Simulation summary

calcium orthostannate (Pbam), Rh substitutional on Sn, 1-in-4 replacement
functional: DFT (PBEsol)
calculated energy of the lowest unoccupied state relative to the highest occupied state: 0.000 eV